Calculated properties

MACE-MPA-0 (machine-learned potential) predicts that Sc4SnTe3 in Pm-3m has a B0 of 58 GPa.

DFT-PBEsol predicts that MgCdZnHgTe4 in Pmm2 has a B0 of 42 GPa.

PET-OMat-S (machine-learned potential) gives TaMoNiAl9 in R3 a B0 of 123 GPa.

DFT (r2SCAN) predicts that CoNi5 in P-62m has a B0 of 224 GPa.

DFT-PBEsol gives Mn2AlGaN in P4/mmm a B0 of 121 GPa.

MACE-MPA-0 (machine-learned potential) gives HfZr2CrC4 in C2/m a B0 of 218 GPa.

DFT (r2SCAN) gives Ca2GeO4 in I4/mmm (at 16 GPa) a B0 of 225 GPa.

EAM (force field) gives Fe5Co3 in I4/mmm a B0 of 184 GPa.

PET-OMat-S (machine-learned potential) gives Co6Cu2FeNi in Amm2 a B0 of 135 GPa.

GFN1-xTB (tight binding) predicts that AlB6As7 in R3 has a B0 of 137 GPa.

r2SCAN+D3(BJ) gives H3Se2 in P1 a B0 of 10 GPa.

PET-OMat-S (machine-learned potential) predicts that AgLiAl2Te4 in I-4 has a B0 of 34 GPa.

SevenNet-0 (machine-learned potential) predicts that SnB2O3F2 in P31m has a B0 of 49 GPa.

DFT-PBEsol gives Al2SnTe in I-42d a B0 of 45 GPa.

PET-OMat-S (machine-learned potential) predicts that Zr3Pt4As4 in I-42m has a B0 of 107 GPa.

HISS+SOC gives MgSn3N4 in Pm-3m a B0 of 187 GPa.

DFT (r2SCAN) predicts that Ta6W5Al in Immm has a B0 of 240 GPa.

In the lab, GaN (hexagonal, P63mc) shows a bulk modulus of 188 GPa. MACE-MPA-0 (machine-learned potential) predicts that GaN in P4_2/mnm has a B0 of 137 GPa.

PET-OMAD-S (machine-learned potential) gives RbBeAs in P6_3/mmc (on the lattice of RbBeP) a B0 of 53 GPa.

MACE-MPA-0 (machine-learned potential) gives Ce2CuRuSi2 in P-4m2 a B0 of 66 GPa.

DFT (r2SCAN) predicts that Ru2CuAl in P4/mmm has a B0 of 232 GPa.

MACE-MPA-0 (machine-learned potential) gives LaZr2Si in Cmcm (remark: doubtful: the cell is unstable against strain in DFT) a B0 of 71 GPa.

DFT (r2SCAN) gives LuFeSi in P4/nmm a B0 of 117 GPa.

MACE-MPA-0 (machine-learned potential) predicts that TiGe2SiO8 in Cmmm has a B0 of 219 GPa.